{"formula": "reduced-density amorphous InGaZnO4 (ρ = 5.53 g cm⁻³)", "case": "O atom (bonded to 2 In and 2 Zn; 3.48 Å from the defect) at interstitial H (charge -1; as H on metal; nearest metals In at 1.8 Å, In at 2.0 Å, In at 3.3 Å, Zn at 3.4 Å and Ga at 3.4 Å)", "xc": "r2SCAN", "remark": "such values missed their lab check; a learned potential made the glass; usually not the lowest form at this charge", "quadrupole coupling C_Q of ¹⁷O [MHz]": 3.50, "field-gradient asymmetry η": 0.43}